DFT results

B1 Cu2 Rh4 Y2 (space group #139) by r2SCAN meta-GGA → states at the Fermi level 0.21 per eV per atom